Calculated properties

At the DFT (r2SCAN) level, MgYZr (Pmmn) shows an electric field gradient V_zz at Zr of -7.45 ×10²¹ V/m², a (V_xx − V_yy)/V_zz at the Zr site of 0.77, a magnitude of e²qQ/h at the Zr site of 31.7 MHz and a highest zero-field quadrupole resonance frequency of the Zr nuclei of 8.71 MHz.
According to r²SCAN+rVV10, AsSbSe2Sn4 (P2/m) has an electric field gradient V_zz at Sb of -4.02 ×10²¹ V/m², a (V_xx − V_yy)/V_zz at the Sb site of 0.84, a magnitude of e²qQ/h at the Sb site of 52.8 MHz, a highest zero-field quadrupole resonance frequency of the Sb nuclei of 14.3 MHz, an electric field gradient V_zz at As of 3.37 ×10²¹ V/m² and a (V_xx − V_yy)/V_zz at the As site of 0.36.
According to DFT (r2SCAN), AsMg2O7P (Cm) has an electric field gradient V_zz at Mg of 1.47 ×10²¹ V/m², a (V_xx − V_yy)/V_zz at the Mg site of 0.97, a magnitude of e²qQ/h at the Mg site of 7.09 MHz, a highest zero-field quadrupole resonance frequency of the Mg nuclei of 1.89 MHz, an electric field gradient V_zz at As of 19.3 ×10²¹ V/m² and a (V_xx − V_yy)/V_zz at the As site of 0.05.
At the r²SCAN+rVV10 level, MoS4Se4W3 (P-6m2) shows an electric field gradient V_zz at Mo of -5.92 ×10²¹ V/m², a (V_xx − V_yy)/V_zz at the Mo site of 0.00, a magnitude of e²qQ/h at the Mo site of 3.15 MHz and a highest zero-field quadrupole resonance frequency of the Mo nuclei of 0.945 MHz.
According to r²SCAN+rVV10, C18H20N8O2Pd (P-1) has an electric field gradient V_zz at O of -16.7 ×10²¹ V/m², a (V_xx − V_yy)/V_zz at the O site of 0.92, a magnitude of e²qQ/h at the O site of 10.3 MHz and a highest zero-field quadrupole resonance frequency of the O nuclei of 2.77 MHz.
At the DFT (r2SCAN) level, PtSiZr (Pnma) shows an electric field gradient V_zz at Zr of -4.05 ×10²¹ V/m², a (V_xx − V_yy)/V_zz at the Zr site of 0.06, a magnitude of e²qQ/h at the Zr site of 17.2 MHz, a highest zero-field quadrupole resonance frequency of the Zr nuclei of 5.17 MHz, an electric field gradient V_zz at Si of 1.92 ×10²¹ V/m² and a (V_xx − V_yy)/V_zz at the Si site of 0.02.
According to DFT (r2SCAN), CoIrPt6 (I4/mmm) has an electric field gradient V_zz at Co of -3.63 ×10²¹ V/m², a (V_xx − V_yy)/V_zz at the Co site of 0.00, a magnitude of e²qQ/h at the Co site of 36.9 MHz and a highest zero-field quadrupole resonance frequency of the Co nuclei of 7.90 MHz.
At the DFT (r2SCAN) level, Al2BaGe2La (P-3m1) shows an electric field gradient V_zz at Ba of -1.99 ×10²¹ V/m², a (V_xx − V_yy)/V_zz at the Ba site of 0.00, a magnitude of e²qQ/h at the Ba site of 11.4 MHz, a highest zero-field quadrupole resonance frequency of the Ba nuclei of 5.68 MHz, an electric field gradient V_zz at La of 4.94 ×10²¹ V/m² and a (V_xx − V_yy)/V_zz at the La site of 0.00.
According to DFT (r2SCAN), AlHf3O (Cmcm) has an electric field gradient V_zz at Al of 2.38 ×10²¹ V/m², a (V_xx − V_yy)/V_zz at the Al site of 0.67, a magnitude of e²qQ/h at the Al site of 8.44 MHz, a highest zero-field quadrupole resonance frequency of the Al nuclei of 2.36 MHz, an electric field gradient V_zz at O of 1.74 ×10²¹ V/m² and a (V_xx − V_yy)/V_zz at the O site of 0.94.
At the DFT (r2SCAN) level, CaLa2MgRu (P4/mmm) shows an electric field gradient V_zz at Ca of -1.00 ×10²¹ V/m², a (V_xx − V_yy)/V_zz at the Ca site of 0.00, a magnitude of e²qQ/h at the Ca site of 0.982 MHz, a highest zero-field quadrupole resonance frequency of the Ca nuclei of 0.210 MHz, an electric field gradient V_zz at La of 9.62 ×10²¹ V/m² and a (V_xx − V_yy)/V_zz at the La site of 0.61.
At the DFT (r2SCAN) level, CaHgSi (Cmcm) shows an electric field gradient V_zz at Ca of -0.80 ×10²¹ V/m², a (V_xx − V_yy)/V_zz at the Ca site of 0.28, a magnitude of e²qQ/h at the Ca site of 0.785 MHz, a highest zero-field quadrupole resonance frequency of the Ca nuclei of 0.167 MHz, an electric field gradient V_zz at Si of -3.12 ×10²¹ V/m² and a (V_xx − V_yy)/V_zz at the Si site of 0.22.
According to DFT (r2SCAN), AsHfSbTi (P-6m2) has an electric field gradient V_zz at Hf of -4.76 ×10²¹ V/m², a (V_xx − V_yy)/V_zz at the Hf site of 0.00, a magnitude of e²qQ/h at the Hf site of 388 MHz, a highest zero-field quadrupole resonance frequency of the Hf nuclei of 83.1 MHz, an electric field gradient V_zz at Ti of -1.49 ×10²¹ V/m² and a (V_xx − V_yy)/V_zz at the Ti site of 0.00.
According to r²SCAN+rVV10, BiLa3NTe (P21/m) has an electric field gradient V_zz at Bi of 25.0 ×10²¹ V/m², a (V_xx − V_yy)/V_zz at the Bi site of 0.21, a magnitude of e²qQ/h at the Bi site of 255 MHz, a highest zero-field quadrupole resonance frequency of the Bi nuclei of 42.3 MHz, an electric field gradient V_zz at N of -1.11 ×10²¹ V/m² and a (V_xx − V_yy)/V_zz at the N site of 0.38.
According to r²SCAN+U, Cr2O5Ti (Cmcm) has an electric field gradient V_zz at Cr of 1.58 ×10²¹ V/m², a (V_xx − V_yy)/V_zz at the Cr site of 0.77, a magnitude of e²qQ/h at the Cr site of 5.73 MHz, a highest zero-field quadrupole resonance frequency of the Cr nuclei of 3.14 MHz, an electric field gradient V_zz at Ti of 3.15 ×10²¹ V/m² and a (V_xx − V_yy)/V_zz at the Ti site of 0.59.
At the r²SCAN+rVV10 level, Ac2PrRb3Se6 (C2/m) shows an electric field gradient V_zz at Ac of 10.3 ×10²¹ V/m² and a (V_xx − V_yy)/V_zz at the Ac site of 0.18.
At the DFT (r2SCAN) level, AgGa2Sc (P4/mmm) shows an electric field gradient V_zz at Sc of -0.16 ×10²¹ V/m², a (V_xx − V_yy)/V_zz at the Sc site of 0.00, a magnitude of e²qQ/h at the Sc site of 0.862 MHz, a highest zero-field quadrupole resonance frequency of the Sc nuclei of 0.185 MHz, an electric field gradient V_zz at Ag of 0.49 ×10²¹ V/m² and a (V_xx − V_yy)/V_zz at the Ag site of 0.00.
At the r²SCAN+U level, Li4NiO16P4V3 (Pm) shows an electric field gradient V_zz at Ni of -0.99 ×10²¹ V/m², a (V_xx − V_yy)/V_zz at the Ni site of 0.08, a magnitude of e²qQ/h at the Ni site of 3.88 MHz and a highest zero-field quadrupole resonance frequency of the Ni nuclei of 1.94 MHz.
According to DFT (r2SCAN), RhSrZn (Pnma) has an electric field gradient V_zz at Sr of 2.38 ×10²¹ V/m², a (V_xx − V_yy)/V_zz at the Sr site of 0.94, a magnitude of e²qQ/h at the Sr site of 17.6 MHz, a highest zero-field quadrupole resonance frequency of the Sr nuclei of 2.71 MHz, an electric field gradient V_zz at Rh of 4.07 ×10²¹ V/m² and a (V_xx − V_yy)/V_zz at the Rh site of 0.76.
At the DFT (r2SCAN) level, SmMg2Cu9 (P63/mmc) shows an electric field gradient V_zz at Mg of 0.00 ×10²¹ V/m².
At the DFT (r2SCAN) level, AgBaGeIn2 (I4mm) shows an electric field gradient V_zz at Ba of 4.91 ×10²¹ V/m², a (V_xx − V_yy)/V_zz at the Ba site of 0.00, a magnitude of e²qQ/h at the Ba site of 28.0 MHz, a highest zero-field quadrupole resonance frequency of the Ba nuclei of 14.0 MHz, an electric field gradient V_zz at Ag of -5.01 ×10²¹ V/m² and a (V_xx − V_yy)/V_zz at the Ag site of 0.00.
At the DFT (r2SCAN) level, B2Mn2Rh5Sn (P4/mbm) shows an electric field gradient V_zz at Mn of -1.35 ×10²¹ V/m², a (V_xx − V_yy)/V_zz at the Mn site of 0.37, a magnitude of e²qQ/h at the Mn site of 10.7 MHz, a highest zero-field quadrupole resonance frequency of the Mn nuclei of 3.14 MHz, an electric field gradient V_zz at Sn of 12.1 ×10²¹ V/m² and a (V_xx − V_yy)/V_zz at the Sn site of 0.00.
According to r²SCAN+U, Bi4CoFe3O12 (P1) has an electric field gradient V_zz at Co of 15.5 ×10²¹ V/m², a (V_xx − V_yy)/V_zz at the Co site of 0.09, a magnitude of e²qQ/h at the Co site of 158 MHz and a highest zero-field quadrupole resonance frequency of the Co nuclei of 33.7 MHz.
At the r²SCAN+rVV10 level, CaNSbSr2 (P4/mmm) shows an electric field gradient V_zz at N of 0.66 ×10²¹ V/m², a (V_xx − V_yy)/V_zz at the N site of 0.00, a magnitude of e²qQ/h at the N site of 0.329 MHz and a highest zero-field quadrupole resonance frequency of the N nuclei of 0.246 MHz.
According to DFT (r2SCAN), InScZr (P63/mmc) has an electric field gradient V_zz at Sc of 1.99 ×10²¹ V/m², a (V_xx − V_yy)/V_zz at the Sc site of 0.00, a magnitude of e²qQ/h at the Sc site of 10.6 MHz, a highest zero-field quadrupole resonance frequency of the Sc nuclei of 2.27 MHz, an electric field gradient V_zz at Zr of -2.96 ×10²¹ V/m² and a (V_xx − V_yy)/V_zz at the Zr site of 0.38.
According to r²SCAN+U+rVV10, Br8MgMn3 (R-3m) has an electric field gradient V_zz at Mg of 0.091 ×10²¹ V/m², a (V_xx − V_yy)/V_zz at the Mg site of 0.00, a magnitude of e²qQ/h at the Mg site of 0.439 MHz, a highest zero-field quadrupole resonance frequency of the Mg nuclei of 0.132 MHz, an electric field gradient V_zz at Mn of 0.37 ×10²¹ V/m² and a (V_xx − V_yy)/V_zz at the Mn site of 0.25.
At the r²SCAN+rVV10 level, K3PbPu3S8 (R-3m) shows an electric field gradient V_zz at K of 1.30 ×10²¹ V/m², a (V_xx − V_yy)/V_zz at the K site of 0.84, a magnitude of e²qQ/h at the K site of 1.90 MHz, a highest zero-field quadrupole resonance frequency of the K nuclei of 1.06 MHz, an electric field gradient V_zz at Pb of 1.26 ×10²¹ V/m² and a (V_xx − V_yy)/V_zz at the Pb site of 0.11.
According to DFT (r2SCAN), In2La2Si (Cmcm) has an electric field gradient V_zz at Si of -1.92 ×10²¹ V/m² and a (V_xx − V_yy)/V_zz at the Si site of 0.04.
At the r²SCAN+rVV10 level, S2Se4W3 (P-6m2) shows an electric field gradient V_zz at S of -5.44 ×10²¹ V/m², a (V_xx − V_yy)/V_zz at the S site of 0.00, a magnitude of e²qQ/h at the S site of 9.13 MHz and a highest zero-field quadrupole resonance frequency of the S nuclei of 4.57 MHz.
At the DFT (r2SCAN) level, Ga2Pd7Zr (I4/mmm) shows an electric field gradient V_zz at Zr of -1.35 ×10²¹ V/m², a (V_xx − V_yy)/V_zz at the Zr site of 0.00, a magnitude of e²qQ/h at the Zr site of 5.75 MHz, a highest zero-field quadrupole resonance frequency of the Zr nuclei of 1.72 MHz, an electric field gradient V_zz at Ga of -0.98 ×10²¹ V/m² and a (V_xx − V_yy)/V_zz at the Ga site of 0.00.
According to r²SCAN+rVV10, Ca3I8K2 (C2/m) has an electric field gradient V_zz at K of -0.93 ×10²¹ V/m², a (V_xx − V_yy)/V_zz at the K site of 0.18, a magnitude of e²qQ/h at the K site of 1.36 MHz and a highest zero-field quadrupole resonance frequency of the K nuclei of 0.683 MHz.
According to r²SCAN+rVV10, Ag3Br8CdNa3 (R-3m) has an electric field gradient V_zz at Na of -0.077 ×10²¹ V/m², a (V_xx − V_yy)/V_zz at the Na site of 0.67, a magnitude of e²qQ/h at the Na site of 0.192 MHz, a highest zero-field quadrupole resonance frequency of the Na nuclei of 0.103 MHz, an electric field gradient V_zz at Ag of 0.51 ×10²¹ V/m² and a (V_xx − V_yy)/V_zz at the Ag site of 0.46.
At the r²SCAN+U level, Li2O15V6 (C2/m) shows an electric field gradient V_zz at Li of 0.12 ×10²¹ V/m², a (V_xx − V_yy)/V_zz at the Li site of 0.54, a magnitude of e²qQ/h at the Li site of 0.116 MHz and a highest zero-field quadrupole resonance frequency of the Li nuclei of 0.061 MHz.